{"formula": "α-cristobalite SiO2(101) with 4.9 single silanols per nm²", "case": "Cl atom (in Cl3HMoO2; bonded to Mo; accepting 2 H bonds from O; one of 2 alike) of the adsorbed product of the step O-MoCl4* + H2O2 → O-MoCl3(OOH)* + HCl (earlier: MoCl5 binds at O-H and loses Cl as HCl), coverage 0.61 per nm²", "xc": "r2SCAN on r2SCAN+rVV10 geometries", "remark": "the product may have lower forms", "Bader charge on Cl in the ground state [e]": -0.59, "Bader charge on Cl in the core-hole state, including the charge of the hole [e]": 0.06, "Bader electrons gained by the adsorbate upon core-hole creation (overestimates the charge transfer)": 0.17, "spread of initial-state Cl 2p3/2 binding-energy shifts over like sites (maximum minus minimum) [eV]": 0.06}